[r²SCAN on HSE06 geometries] wurtzite AlN [P63mc], Sc on Al's site next to a vacancy of Al, charge 0, spin 3/2, about Cs symmetry, nucleus: Sc with 4 N at 2.00 to 2.11 Å, part of the defect, 4.44 Å from the atom with the most spin (remark: transition-metal guests' couplings missed their lab check): isotropic ⁴⁵Sc hyperfine coupling constant A_iso = -4.27 MHz, b(⁴⁵Sc) (where A∥ = a + 2b) = 1.18 MHz
[r2SCAN] interstitial H in amorphous In2O3 (in cells of 150 atoms), 150-atom supercell, sample 3 (remark: a learned potential made the glass; not checked against measurements; the RPA puts such levels lower in energy): (+1/-1) CTL below the CBM (minimum-energy site for each charge, hydridic H only at -1) = -1.67 eV
[ωB97M-V/SMD//B3LYP-D4] aqueous cleavage of the Si-Ge bond of Si(OH)2-Ge on an edge of a ten-atom cage cut from silicon and capped with H, as on a (100) face, with Si elsewhere (a cluster model of SiGe) by F⁻, extra explicit waters: 3, etchant: 1 M, mechanism: associative (remark: this method missed its lab check; the change with temperature is unreliable; ωB97M-V's barriers for Ge and SiGe are far above those from measured etch rates): ΔG‡ at 80 °C (maximum rise in G from the reactants or any prior minimum) = 45.9 kJ mol⁻¹, log₁₀(k_TST/s⁻¹) per bond (80 °C, [etchant] = 1 M) = 6.1
[harmonic transition-state theory on optB88-vdW//rev-vdW-DF2] reaction PH* → H* + P* on Al/Cu-terminated θ-CuAl2(101) (remark: the same calculation in rev-vdW-DF2 missed its lab check on barriers): 200 °C forward rate constant, log10(k/s⁻¹) = 7.3, 300 °C forward rate constant, log10(k/s⁻¹) = 8.3, 400 °C forward rate constant, log10(k/s⁻¹) = 9.0, log10 of the reverse reaction rate per site in s⁻¹ at unit coverages and 300 °C = 6.3
[r²SCAN ΔSCF on r²SCAN+rVV10 geometries] α-cristobalite SiO2(101) with 4.9 single silanols per nm², C atom (in C5H12CuNO; bonded to 2 H, N and C) of the adsorbed product of the step O-H* + Cu(dmap)2 → O-Cu(dmap)* + Hdmap (dmap = 1-dimethylamino-2-propoxo), coverage 0.61 per nm² (remark: not checked against measurements; the product may have lower forms): EB(C 1s) − EB(C 1s of C bonded to 4 H in gas-phase CH4) = 1.12 eV, initial-state term of ΔEB(C 1s) relative to C attached to 4 H in CH4 gas = 2.76 eV, electronic relaxation part of the carbon 1s XPS shift, referenced to C attached to 4 H in CH4 vapour = -1.64 eV
[ωB97M(2) with measured sublimation enthalpies and rev-vdW-DF2's formation energy of the solid] reaction Co(iPr-amd)2(g) + 2 SiH4(g) → CoSi2(s) + 2 CH3CH(CH3)NC(CH3)NC(CH3)CH3(g) + 5 H2(g), iPr-amd: N,N'-diisopropylacetamidinate (remark: the same calculation in ωB97M-V missed its lab check): reaction enthalpy at 298 K = -0.57 eV
[HISS] N-decorated O vacancy near the interface of amorphous SiO2 on amorphous InGaZnO4 (interface model 2), within non-crystalline InGaZnO4, 1.2 Å from interface no. 1 (remark: one site in one model; the defect moves or rebonds away from this site; a nearby site is lower; a lower state of another sort isn't counted; a lower structure may be missing; an unsure charge correction; its depth differs with its charge; not checked against measurements): ΔE_pass relative to N2 molecules, EF at mid-gap of a-InGaZnO4 (negative = exothermic) = 1.31 eV, energy change on passivation from NH3, evolving 3/2 H2, with the Fermi level at midgap of amorphous InGaZnO4 (exothermic < 0) = 2.53 eV
[PBEsol on HSE06 geometries] HfZrO4 [Pc], C on O's site next to Si on Hf's site, polar orthorhombic phase, Hf and Zr in alternate (001) planes, charge +1, spin 1/2, on the O site with 2 Hf and 1 Zr at a mean 2.11 Å, about C1 symmetry, nucleus: Zr with 7 O at 2.02 to 2.87 Å and 1 C at 2.45 Å, 2.45 Å from the atom with the most spin (remark: the isotropic part lacks core polarization): ⁹¹Zr anisotropic hyperfine coupling constant b (A∥ = a + 2b) = 0.52 MHz
[r²SCAN with semicore states] amorphous Ga2O3 (a-Ga2O3), O atom (bonded to 3 Ga at 1.86 to 2.03 Å), defect-free, melt-quenched sample 6 (remark: such values missed their lab check; a learned potential made the glass): oxygen-17 quadrupolar coupling C_Q = 4.04 MHz
[LDA] B1-phase GaN with Be occupying 12.5% and Hf occupying 12.5% of cation sites, stress-free, Ga36Be6Hf6N48 SQS supercell, one configuration (remark: the same calculation in HSE06 missed its lab check): computed electronic band gap (counting any defect levels) = 1.6 eV
[r²SCAN on HSE06 geometries] tetragonal SrTiO3 [I4/mcm, no. 140], titanium-site ruthenium (RuTi), charge +1, spin 3/2, about C1 symmetry, nucleus: O with 1 Ru at 1.95 Å, 1 Ti at 1.98 Å and 2 Sr at 2.68 to 2.69 Å, 1.95 Å from the atom with the most spin (remark: some of the distortion may be the host's own; in a test radical the isotropic part was over 25% off the all-electron value): a_iso(¹⁷O) = -4.33 MHz, ¹⁷O dipolar hyperfine coupling T (A∥ = a_iso + 2T) = 3.20 MHz
[LC-ωPBE-D3(BJ)/SMD//B3LYP-D4 with no outer waters] the aqueous conversion of [ReO3(C3H3O4)(H2O)2] (distorted octahedral, singlet, ligand bound by 1 carboxyl O, protonated at carboxyl O) to [ReO3(C3H3O4)(H2O)] (octahedral, singlet, ligand bound by 2 carboxyl O, protonated at carboxyl O), balanced by liquid water; ligand, in any protonation state: malonate (remark: not checked against measurements): change in standard Gibbs free energy at 25 °C = -5.2 kJ mol⁻¹
[HSE06] P on Ge's site with added H near the interface of pseudomorphic Si0.5Ge0.5 on Si(001), 3.5 Å into the Si0.5Ge0.5 from interface 1 (remark: one site in one model; the passivant doesn't stay bonded at the defect): spin-only total magnetic moment of the supercell, charge state +2 = 0.00 μ_B
[HSE06-D3(BJ)//r²SCAN+rVV10] bare CuO(111), reaction Cu* + 2 HCl(g) + 2 NH3(g) → Cu vacancy holding 2 H + CuCl2(NH3)2(g) at a top Cu atom (originally bonded to 3 O), 1.39 nm² cell (remark: not checked against measurements; another spin state is close in energy; r2SCAN+rVV10 distorts this crystal's cell): energy of the overall reaction per atom removed = -2.65 eV
[LAK on r²SCAN geometries] amorphous In-Ga-Zn oxide (In:Ga:Zn = 1:2:1), Ga atom (bonded to 4 O at 1.82 to 1.88 Å), defect-free, quenched sample 6 (remark: such values missed their lab check; a learned potential made the glass): C_Q(⁷¹Ga) = 14.0 MHz
[DLPNO-CCSD(T)/CBS//B3LYP-D4 plus ωB97M-V/SMD solvation] process HBr + Se(GeH3)(GeH2OH) → SeH(GeH3) + GeH2Br(OH) in the aqueous phase, solutes in molecular (undissociated) form, 1 M in pure water, implicit solvation only (remark: checked against only a few measurements): ΔG_rxn at 25 °C = -27.3 kJ mol⁻¹
[rev-vdW-DF2 with spin-orbit coupling] AbC BaC structure of the antiparallel (AP) bilayer with MgBr2 above HfSe2, registry given bottom first, anions in caps, strained to a shared lattice constant a (remark: not checked against measurements): Γ-point valence band edge referenced to the upper vacuum level = -5.480 eV, VBM weight on layer 1 from the bottom = 100 %, VBM weight on layer 2 from the bottom = 0.00 %, CBM at M vs. vacuum (top surface) = -5.059 eV, fraction of the CBM probability density in layer 1 from the bottom = 100 %, fraction of the CBM probability density in layer 2 from the bottom = 0.00 %
[r2SCAN] oxygen vacancy (V_O) in the vicinity of the β-Ga2O3(010)/amorphous SiO2 interface, distance to interface 1 = 1.5 Å, in a-SiO2, Si coordination number 2 (remark: one site in one model; shallow levels aren't counted; includes a wider rearrangement of the stack): ground-state charge q at the p-type limit (EF = VBM) of β-Ga2O3 = 2 e, equilibrium charge state for EF at EC of β-Ga2O3 = 0.00 e
[HISS] Si dangling bond (backed by three O) with P in place of the Si near the interface of SiO2 on Si0.5Ge0.5(001) strained to Si, within non-crystalline SiO2, 3.2 Å from interface no. 2 (remark: one site in one model; not checked against measurements): passivation reaction energy (negative if exothermic) exchanging atoms with black P and Si (Fermi level at mid-gap of Si0.5Ge0.5) = 1.00 eV
[PBEsol ΔSCF on r²SCAN geometries] m-ZrO2, germanium-hafnium pair (GeZr–HfZr), charge 0, atom: Hf with 7 O at 2.04 to 2.24 Å, part of the defect (remark: such values missed their lab check, which had only other elements; the frozen core may make Hf's shifts 10 to 20% too large): Hf 4f binding energy minus that of hafnium substituting for zirconium in charge state 0 = -0.04 eV
[PBEsol on r²SCAN geometries] added Au atom in a-Si2N2O, midgap Fermi level (remark: not checked against measurements; a learned potential made the glass; no lower charge was tried): most stable charge state = -1 e
[HSE06] Zn2SnO4 [P4122, no. 91], boron in an interstitial position (B_i), chemical potentials referenced to the elemental phases (remark: a lower state may be missing; not checked against measurements): formation energy with the Fermi level at midgap = -2.63 eV, defect charge state q (EF at midgap) = 3 e, defect formation energy at the valence band maximum (q = +3) = -7.60 eV
[transition-state theory on PBEsol] single Cu adatom on a single pseudomorphic layer of Co on Rh(111) (remark: not checked against measurements; the added element's arrangement is assumed; only a scale, as the barrier is under 3 kT): jump rate per path along the easiest diffusion direction at 250 °C = 2.7e+11 s⁻¹, jump rate per path along the easiest diffusion direction at 400 °C = 4.5e+11 s⁻¹
[harmonic transition-state theory on rev-vdW-DF2] reaction MoF5* + Si* → MoF4* + SiF* on Si-terminated Mo5Si3(110) (remark: this method missed its lab check on barriers; a much lower path may exist): common logarithm of the rate constant of the forward reaction in s⁻¹ per site, at 200 °C and unit coverages = 0.2, common logarithm of the rate constant of the forward reaction in s⁻¹ per site, at 300 °C and unit coverages = 2.6, common logarithm of the rate constant of the forward reaction in s⁻¹ per site, at 400 °C and unit coverages = 4.2, log10 of the reverse reaction rate per site in s⁻¹ at unit coverages and 300 °C = -4.0